compound  symmetry  case  functional  RMS displacement of Sn along one axis at 298 K (r2SCAN) [angstrom]
tetragonal Mo₈SnCa₇O₃₂  I-4, No. 82  element: Sn  r2SCAN, harmonic  0.143